{"compound": "Sn2Si5C(010) surface", "space_group": "Cm", "system": "5.8-Å-thick slab", "method": "PBEsol", "computed VBM–CBM gap [eV]": 0.00}
{"compound": "PtZn3", "system": "slab cut parallel to the (100) plane, thickness ~8 Å, Pd replacing the outermost Pt atoms", "method": "TM", "computed VBM–CBM gap [eV]": 0.00}